Computed values

- lithium chromium oxide (LiCrO2) (Pmmn, no. 59): r2SCAN+U calculated band-gap energy 2.95 eV
- Li4Se3S (Pmn21): HSE06 calculated band-gap energy 2.35 eV
- Zn2SiTe4 (I-4): HSEsol calculated band-gap energy 1.57 eV
- ZnCuBaAs2 (Cccm, no. 66): r²SCAN calculated band-gap energy 0.00 eV